P4₂/mnm iridium oxide (101) deposited on P6₃mc cadmium selenide (101̄0) by r2SCAN+rVV10 → minimum distance across the interface d_min 2.31 Å, potential step due to the interface dipole 0.0175 eV
P6₃mc zinc oxide (101̄0) deposited on R3̄m Ca₂Pt₃O₈(0001) by r2SCAN+rVV10 → work of separation 1.45 J m-2, minimum distance across the interface d_min 2.21 Å, potential step due to the interface dipole 2.90 eV